Calculated properties

gas-phase abstraction reaction of Br atoms with B(CH3)3 to give B(CH2)(CH3)2 and HBr by ωB97X-D3(BJ) -> distance between the newly bonded Br and H atoms in the second product 1.42 angstrom, MBO(Br–H) for the new bond in the second product 0.99, Hirshfeld charge on Br in the second product -0.10 e